pristine C54 TiSi₂(001), surface Ti atom (bonded to 8 Si, and to Cl and Sn of the adsorbate; level with the adsorbate-free surface's top heavy atom; one of 2 alike) beside reacted SnCl4 (split into Cl2Sn (on Si and Ti) and 2 × Cl (on Ti)), coverage 0.64 × 10¹⁴ cm⁻² by RPBE ΔSCF on r²SCAN+rVV10 geometries (remark: its lab check passed, but had no case like this; the thin slab distorts; the surface is metastable, as it has a lower form; its calibration, in a metal, may not carry over; other products may be lower) => core-level Ti 2p3/2 binding energy (from the Fermi level, calibrated to one measured line) 454.12 eV
clean rutile TiO₂(110), surface Ti atom (bonded to H and 5 O; 1.0 Å below the adsorbate-free surface's top heavy atom) beside the adsorbed product of the step H2 → H* + H* (H2 dissociates at a bond to H), coverage 0.87 × 10¹⁴ cm⁻² by HSE06 ΔSCF on r²SCAN+rVV10 geometries (remark: its calibration, in a metal, may not carry over; the product may have lower forms; less sure, as electrons probably drifted into a level that the hole pulls down; less sure for a transition metal in a compound) => core-level Ti 2p3/2 binding energy (from the vacuum level of the adsorbate-free surface, calibrated to one measured line) 463.62 eV
bare TiN(100), surface Ti atom (bonded to 5 N, and to N of the adsorbate; 0.2 Å above the adsorbate-free surface's top heavy atom) beside the adsorbed product of the step Zr(NEtMe)4 → Zr(NEtMe)3* + NEtMe*, coverage 0.86 per nm² by r²SCAN ΔSCF on r²SCAN+rVV10 geometries (remark: its lab check passed, but had no case like this; its calibration, in a metal, may not carry over; the product may have lower forms) => core-level Ti 2p3/2 binding energy (from the Fermi level, calibrated to one measured line) 455.25 eV